First-principles data

HfS2 (P-3m1) with 2.08% N substitution for S (6.2×10²⁰ cm⁻³), layered bulk crystal, periodic neutral dopants, pristine r2SCAN+rVV10 cell, no SOC / LAK on r2SCAN+rVV10 geometries (remark: not checked against measurements) / shift of the valence band edge on doping (aligned at the host's cores): 0.010 eV / spectral weight kept by the valence band edge: 96 % / share of the valence band edge on N: 0.3 % / shift of the conduction band edge on doping (aligned at the host's cores): 0.098 eV / spectral weight kept by the conduction band edge: 95 % / share of the conduction band edge on N: 0.3 %
gaseous Ga(SiCl3)Cl2, name: dichloro(trichlorosilyl)gallium / binary-encounter-Bethe (BEB) theory on G0W0 levels//ωB97X-D3(BJ) (remark: not checked against measurements) / electron energy at the peak of the ionization cross section: 70 eV